DFT results

Calculations on ordered RbMg0.5Zn0.5F3 [P4/mmm] with derived from HSE06, and from the study of self-trapping (r²SCAN, with the carrier's self-interaction removed), with any spin-orbit correction yield a theoretical conduction band minimum relative to the small hole polaron level, with any spin-orbit correction to E_g of 4.79 eV.

With derived from HSE06, and from the study of self-trapping (r²SCAN+rVV10, with the carrier's self-interaction removed), with any spin-orbit correction, we obtain for GaN5O14 [C2] a theoretical conduction band minimum relative to the small hole polaron level, with any spin-orbit correction to E_g of 1.41 eV.

With derived from HSE06, and from the study of self-trapping (r²SCAN, with the carrier's self-interaction removed), with any spin-orbit correction, we obtain for ordered Mg0.5Zn0.5O [Pna21] a theoretical conduction band minimum relative to the small hole polaron level, with any spin-orbit correction to E_g of 3.08 eV.

Calculations on the bismuth magnesium oxide Bi4MgO9 [P2/c] with derived from HSE06, and from the study of self-trapping (r²SCAN, with the carrier's self-interaction removed), with any spin-orbit correction yield a theoretical conduction band minimum relative to the small hole polaron level, with any spin-orbit correction to E_g of 1.64 eV.

Calculations on AlMg2AsN4 [P1] with derived from HSE06, and from the study of self-trapping (r²SCAN, with the carrier's self-interaction removed), with any spin-orbit correction yield a theoretical conduction band minimum relative to the small hole polaron level, with any spin-orbit correction to E_g of 2.88 eV.

With derived from HSE06, and from the study of self-trapping (r²SCAN, with the carrier's self-interaction removed), with any spin-orbit correction, we obtain for Al4MgNa6Si13O36 [C2] a theoretical conduction band minimum relative to the small hole polaron level, with any spin-orbit correction to E_g of 4.50 eV.

Calculations on Pb2SiO6 [C2/c] with derived from HSE06, and from the study of self-trapping (r²SCAN, with the carrier's self-interaction removed), with any spin-orbit correction yield a theoretical conduction band minimum relative to the small hole polaron level, with any spin-orbit correction to E_g of 0.15 eV.

With derived from HSE06, and from the study of self-trapping (r²SCAN, with the carrier's self-interaction removed), with any spin-orbit correction, we obtain for orthorhombic sodium metatantalate [Pnma] a theoretical conduction band minimum relative to the small hole polaron level, with any spin-orbit correction to E_g of 2.32 eV.

Calculations on ScB3O6 [Ibam] with derived from HSE06, and from the study of self-trapping (r²SCAN, with the carrier's self-interaction removed), with any spin-orbit correction yield a theoretical conduction band minimum relative to the small hole polaron level, with any spin-orbit correction to E_g of 3.57 eV.

With derived from HSE06, and from the study of self-trapping (r²SCAN, with the carrier's self-interaction removed), with any spin-orbit correction, we obtain for orthorhombic magnesium germanium nitride a theoretical conduction band minimum relative to the small hole polaron level, with any spin-orbit correction to E_g of 3.55 eV.

With derived from HSE06, and from the study of self-trapping (r²SCAN, with the carrier's self-interaction removed), with any spin-orbit correction, we obtain for the strontium zirconium oxide Sr2Zr7O16 [R-3] a theoretical conduction band minimum relative to the small hole polaron level, with any spin-orbit correction to E_g of 3.90 eV.

Calculations on barium cyanate [R-3c] with derived from HSE06, and from the study of self-trapping (r²SCAN+rVV10, with the carrier's self-interaction removed), with any spin-orbit correction yield a theoretical conduction band minimum relative to the small hole polaron level, with any spin-orbit correction to E_g of 3.88 eV.